{"compound": "orthorhombic As2Ca2Mg", "space_group": "Cmc2_1", "method": "DFT-r2SCAN", "n (E ∥ a)": 2.797, "refractive index for light polarized along the b axis": 2.791, "refractive index for light polarized along the c axis": 2.778}
{"compound": "tetragonal Cu2GaInS4", "space_group": "I-4", "method": "DFT-r2SCAN", "no": 2.814, "refractive index for light polarized along the c axis": 2.799}
{"compound": "orthorhombic GaO", "space_group": "Imm2", "method": "DFT-r2SCAN", "n (E ∥ a)": 2.030, "refractive index for light polarized along the b axis": 2.150, "refractive index for light polarized along the c axis": 1.889}
{"compound": "rhombohedral Ca3Na2O9Ta2", "space_group": "R32", "method": "DFT-r2SCAN", "no": 1.808, "refractive index for light polarized along the c axis": 1.871}
{"compound": "monoclinic KLaSe4Si", "space_group": "P2_1", "method": "DFT-r2SCAN", "refractive index for light polarized at θ = 3° from z and φ = 0° from x": 2.063, "refractive index for light polarized along the b axis": 2.319, "refractive index for light polarized at θ = 87° from z and φ = 180° from x": 2.352}
{"compound": "rhombohedral Li7O6Sb", "space_group": "R3", "method": "DFT-r2SCAN", "no": 1.718, "refractive index for light polarized along the c axis": 1.746}
{"compound": "plumboselite (O5Pb3Se)", "method": "DFT-r2SCAN", "n (E ∥ a)": 2.281, "refractive index for light polarized along the b axis": 2.241, "refractive index for light polarized along the c axis": 2.209}
{"compound": "monoclinic C2H9Ag2N2S3Sb", "space_group": "Pc", "method": "DFT-r2SCAN", "refractive index for light polarized along the b axis": 1.976, "refractive index for light polarized at θ = 50° from z and φ = 180° from x": 2.249, "refractive index for light polarized at θ = 40° from z and φ = 0° from x": 2.325}
{"compound": "Y4MgS7", "space_group": "Cm", "method": "DFT-r2SCAN", "refractive index for light polarized at θ = 35° from z and φ = 0° from x": 2.448, "refractive index for light polarized at θ = 55° from z and φ = 180° from x": 2.490, "refractive index for light polarized along the b axis": 2.545}
{"compound": "AgGaSnTe4", "space_group": "I-4", "method": "r2SCAN and r2SCAN+rVV10", "no": 3.226, "refractive index for light polarized along the c axis": 3.291}
{"compound": "hexagonal N7Si4SrY", "space_group": "P6_3mc", "method": "DFT-r2SCAN", "no": 2.170, "refractive index for light polarized along the c axis": 2.172}
{"compound": "trigonal FRhSe", "space_group": "P3m1", "method": "r2SCAN and r2SCAN+rVV10", "no": 3.423, "refractive index for light polarized along the c axis": 2.158}
{"compound": "hexagonal BaBr2", "experimental value": "BaBr2 (Pnma): refractive index = 1.75 (single value); BaBr2 (orthorhombic, Pnma): refractive index = 1.75 (at 589 nm)", "method": "r2SCAN and r2SCAN+rVV10", "no": 1.882, "refractive index for light polarized along the c axis": 1.857}
{"compound": "BiInO3", "space_group": "Pna21", "method": "DFT-r2SCAN", "n (E ∥ a)": 2.343, "refractive index for light polarized along the b axis": 2.373, "refractive index for light polarized along the c axis": 2.280}
{"compound": "tetragonal GeHg2Se4", "space_group": "I-4", "method": "DFT-r2SCAN", "no": 3.106, "refractive index for light polarized along the c axis": 2.993}
{"compound": "orthorhombic Al5N3O3", "space_group": "Pmm2", "method": "DFT-r2SCAN", "n (E ∥ a)": 1.858, "refractive index for light polarized along the b axis": 1.799, "refractive index for light polarized along the c axis": 1.839}
{"compound": "monoclinic O4ScY", "space_group": "Cm", "method": "DFT-r2SCAN", "refractive index for light polarized along the b axis": 1.986, "refractive index for light polarized at θ = 23° from z and φ = 0° from x": 1.995, "refractive index for light polarized at θ = 67° from z and φ = 180° from x": 2.157}
{"compound": "tetragonal GeTe2", "space_group": "I-42d", "method": "DFT-r2SCAN", "no": 3.255, "refractive index for light polarized along the c axis": 3.390}
{"compound": "orthorhombic C4H4Li2O6", "space_group": "C222_1", "method": "DFT-r2SCAN", "n (E ∥ a)": 1.595, "refractive index for light polarized along the b axis": 1.520, "refractive index for light polarized along the c axis": 1.499}
{"compound": "trigonal AsGaGeSe", "space_group": "P3m1", "method": "DFT-r2SCAN", "no": 3.155, "refractive index for light polarized along the c axis": 2.739}
{"compound": "orthorhombic ordered SnSe0.5S0.5", "space_group": "Pmc2_1", "method": "DFT-r2SCAN", "n (E ∥ a)": 3.842, "refractive index for light polarized along the b axis": 3.590, "refractive index for light polarized along the c axis": 3.730}
{"compound": "tetragonal AsBaCuS4", "space_group": "I-4", "method": "r2SCAN and r2SCAN+rVV10", "no": 2.586, "refractive index for light polarized along the c axis": 2.401}
{"compound": "monoclinic B3Cd5FO9", "space_group": "Cm", "method": "DFT-r2SCAN", "refractive index for light polarized at θ = 21° from z and φ = 180° from x": 1.810, "refractive index for light polarized along the b axis": 1.856, "refractive index for light polarized at θ = 69° from z and φ = 0° from x": 1.884}
{"compound": "orthorhombic Au2GeS3", "space_group": "Cmc2_1", "method": "DFT-r2SCAN", "n (E ∥ a)": 2.360, "refractive index for light polarized along the b axis": 2.694, "refractive index for light polarized along the c axis": 2.747}
{"compound": "rhombohedral ordered Mg0.5Cd0.5S", "space_group": "R3m", "method": "DFT-r2SCAN", "no": 2.132, "refractive index for light polarized along the c axis": 2.121}
{"compound": "rhombohedral AsLaSSr", "space_group": "R3m", "method": "DFT-r2SCAN", "no": 2.839, "refractive index for light polarized along the c axis": 2.602}
{"compound": "LiMgAlH6", "space_group": "P321", "method": "DFT-r2SCAN", "no": 1.947, "refractive index for light polarized along the c axis": 1.913}
{"compound": "CaBr2·6H2O", "space_group": "P321", "method": "DFT-r2SCAN", "no": 1.620, "refractive index for light polarized along the c axis": 1.574}
{"compound": "BaGaH5", "space_group": "P21", "method": "DFT-r2SCAN", "refractive index for light polarized at θ = 1° from z and φ = 180° from x": 1.917, "refractive index for light polarized along the b axis": 1.928, "refractive index for light polarized at θ = 89° from z and φ = 0° from x": 1.930}
{"compound": "BaMo2TeO9", "space_group": "P21", "method": "DFT-r2SCAN", "refractive index for light polarized at θ = 21° from z and φ = 180° from x": 2.008, "refractive index for light polarized at θ = 69° from z and φ = 0° from x": 2.097, "refractive index for light polarized along the b axis": 2.140}
{"compound": "orthorhombic Ba2InLaS5", "space_group": "Cmc2_1", "method": "DFT-r2SCAN", "n (E ∥ a)": 2.372, "refractive index for light polarized along the b axis": 2.327, "refractive index for light polarized along the c axis": 2.297}
{"compound": "orthorhombic BaF6Te", "space_group": "Fdd2", "method": "DFT-r2SCAN", "n (E ∥ a)": 1.568, "refractive index for light polarized along the b axis": 1.572, "refractive index for light polarized along the c axis": 1.548}